Computed values

formula; space group; method; energy relative to the P63mc (form 1) structure [meV/atom]
3C-SiC; F-43m; r2SCAN; 1.15